DFT results

- cubic TiSrO₃ in Pm3̄m, Re replacing Sr: DD-RSH-CAM shortest Re–O separation, defect charge +5 1.66 angstrom, Re displacement from the ideal lattice site, charge state +5 0.87 angstrom, shortest Re–O separation, defect charge +4 1.66 angstrom, Re displacement from the ideal lattice site, charge state +4 0.83 angstrom, shortest Re–O separation, defect charge +2 1.90 angstrom, Re displacement from the ideal lattice site, charge state +2 1.00 angstrom